{"compound": "Ga1 In1 O4 Zn1", "space_group": "P2/m", "system": "nearest-neighbor Al_Zn–Vac_Zn pair, cation-ordered cell, M = 1 μB at charge +2, M = 0 μB at charge +1", "method": "HSE06 + one-dimensional multiphonon theory", "remark": "one charge is never the lowest (negative U); such values missed their lab check badly, and real capture can be far faster", "direct multiphonon-emission cross section for valence-band hole capture at 300 K, q = +1 [cm²]": 1e-18, "direct multiphonon-emission cross section for valence-band hole capture at 150 K, q = +1 [cm²]": 1e-19, "direct multiphonon-emission cross section for valence-band hole capture at 450 K, q = +1 [cm²]": 2.9e-18, "Cp (300 K, direct multiphonon capture, defect charge q = +1 before capture) [cm³/s]": 8.4e-12, "local Arrhenius activation energy of the cross-section for capturing a hole at charge +1, near 300 K [eV]": 0.07}
{"compound": "monoclinic Ga2O3", "system": "nearest-neighbor Ca_Ga–Vac_O pair, Ga site with 6 O neighbours at a mean 2.00 Å and O site with 3 Ga neighbours at a mean 1.87 Å, magnetic moment 1 μ_B at q = 0 and 0 μ_B at q = -1, metastable configuration at q = 0", "method": "r2SCAN + one-dimensional multiphonon theory with HSE06 coupling", "remark": "one charge is never the lowest (negative U); such values missed their lab check badly, and real capture can be far faster", "direct NMP electron capture cross section, 300 K, charge state 0 [cm²]": 9.6e-14}
{"compound": "beta-Si3N4", "space_group": "P63/m", "system": "Tc on Si's site, net spin 1 μB at charge 0 and 0 μB at charge -1", "method": "r2SCAN + one-dimensional multiphonon theory with HSE06 coupling", "remark": "from an extrapolated curve; other routes probably dominate; such values missed their lab check badly, and real capture can be far faster", "direct multiphonon-emission cross section for valence-band hole capture at 300 K, q = -1 [cm²]": 1.2e-23}
{"compound": "3C-SiC", "space_group": "F-43m", "system": "Zn on Si's site, net spin 1 μB at charge -1 and 0 μB at charge -2", "method": "HSE06 + one-dimensional multiphonon theory", "remark": "from an extrapolated curve; other routes probably dominate; such values missed their lab check badly, and real capture can be far faster", "direct multiphonon-emission cross section for valence-band hole capture at 300 K, q = -2 [cm²]": 9.4e-18, "direct multiphonon-emission cross section for valence-band hole capture at 150 K, q = -2 [cm²]": 1e-17, "direct multiphonon-emission cross section for valence-band hole capture at 450 K, q = -2 [cm²]": 1.5e-17, "Cp (300 K, direct multiphonon capture, defect charge q = -2 before capture) [cm³/s]": 8.3e-11, "local Arrhenius activation energy of the cross-section for capturing a hole at charge -2, near 300 K [eV]": 0.01}
{"compound": "Hf1 O4 Zr1", "space_group": "Pc", "system": "nearest-neighbor C_O–H_i pair, O site, CN = 2 Hf + 1 Zr, ⟨d⟩ = 2.11 Å, M = 1 μB (q = +2) and 0 μB (q = +1), metastable geometry for q = +1", "method": "HSE06 + one-dimensional multiphonon theory", "remark": "it has rearranged away from the named sites; one charge is never the lowest (negative U); the host also self-traps holes; depends on where the coupling is taken; such values missed their lab check badly, and real capture can be far faster", "direct multiphonon-emission cross section for valence-band hole capture at 300 K, q = +1 [cm²]": 1.1e-20, "direct multiphonon-emission cross section for valence-band hole capture at 150 K, q = +1 [cm²]": 7.2e-22, "direct multiphonon-emission cross section for valence-band hole capture at 450 K, q = +1 [cm²]": 9.2e-20, "Cp (300 K, direct multiphonon capture, defect charge q = +1 before capture) [cm³/s]": 8.4e-14, "local Arrhenius activation energy of the cross-section for capturing a hole at charge +1, near 300 K [eV]": 0.13}
{"compound": "rutile TiO2", "space_group": "P42/mnm", "system": "Mo on Ti's site, net spin 2 μB at charge 0 and 3 μB at charge -1, in a metastable form at charge 0", "method": "HISS + one-dimensional multiphonon theory with HSE06 coupling", "remark": "the carrier changes its orbital on the way; depends on the cell's size; from an extrapolated curve; other routes probably dominate; such values missed their lab check badly, and real capture can be far faster", "direct NMP electron capture cross section, 300 K, charge state 0 [cm²]": 4.8e-18}
{"compound": "wurtzite GaN", "space_group": "P6_3mc", "system": "nearest-neighbor B_Ga–Fe_Ga pair, total magnetic moment 4 μB for q = +1 and 5 μB for q = 0", "method": "r2SCAN + one-dimensional multiphonon theory with HSE06 coupling", "remark": "may be a broken-symmetry spin state; from an extrapolated curve; such values missed their lab check badly, and real capture can be far faster", "direct multiphonon-emission cross section for valence-band hole capture at 300 K, q = 0 [cm²]": 4.5e-17}
{"compound": "wurtzite ZnO", "system": "Pb_Zn defect, total magnetic moment 0 μB for q = +2 and 1 μB for q = +1", "method": "DD-r2SCAN + one-dimensional multiphonon theory with HSE06 coupling", "remark": "from an extrapolated curve; such values missed their lab check badly, and real capture can be far faster", "direct NMP electron capture cross section, 300 K, charge state +2 [cm²]": 4.4e-15}
{"compound": "m-HfO2", "system": "nearest-neighbor Ca_Hf–Vac_O pair, O site surrounded by 3 Hf atoms averaging 2.08 Å away, m_tot(q = 0) = 0 μB, m_tot(q = -1) = 1 μB, q = -1 not in its ground-state configuration", "method": "HISS + one-dimensional multiphonon theory with HSE06 coupling", "remark": "from an extrapolated curve; such values missed their lab check badly, and real capture can be far faster", "direct NMP electron capture cross section, 300 K, charge state 0 [cm²]": 9.4e-15}
{"compound": "diamond cubic Si", "system": "nearest-neighbor Sb_Si–Si_i pair, magnetic moment 0 μB in charge state +1 and 1 μB in charge state 0, metastable configuration in charge states +1 and 0", "method": "HSE06 + one-dimensional multiphonon theory", "remark": "from an extrapolated curve; other routes probably dominate; such values missed their lab check badly, and real capture can be far faster", "direct NMP electron capture cross section, 300 K, charge state +1 [cm²]": 2e-14, "direct NMP electron capture cross section, 150 K, charge state +1 [cm²]": 8.4e-15, "direct NMP electron capture cross section, 450 K, charge state +1 [cm²]": 3.2e-14, "Cn (300 K, direct multiphonon capture, defect charge q = +1 before capture) [cm³/s]": 4.2e-07, "activation energy of the electron capture cross-section near 300 K, charge state +1 [eV]": 0.03}
{"compound": "alpha-Al2O3", "space_group": "R-3c", "system": "N_O defect, total magnetic moment 0 μB for q = +1 and 1 μB for q = 0", "method": "HISS + one-dimensional multiphonon theory with HSE06 coupling", "remark": "the spin is unsure; a lower electronic state was found; one vibration describes it poorly; from an extrapolated curve; other routes probably dominate; such values missed their lab check badly, and real capture can be far faster", "direct NMP electron capture cross section, 300 K, charge state +1 [cm²]": 1.5e-15}
{"compound": "bixbyite In2O3", "space_group": "Ia-3", "system": "nearest-neighbor Mo_In–Vac_In pair, In sites with 6 O ligands, mean bond length 2.19 Å, and 6 O ligands, mean bond length 2.19 Å, net spin moment 0 μB when the charge is +2 and 1 μB when it is +1, metastable geometry at charge +1", "method": "r2SCAN + one-dimensional multiphonon theory with HSE06 coupling", "remark": "one charge is never the lowest (negative U); from an extrapolated curve; other routes probably dominate; such values missed their lab check badly, and real capture can be far faster", "direct NMP electron capture cross section, 300 K, charge state +2 [cm²]": 2.1e-19}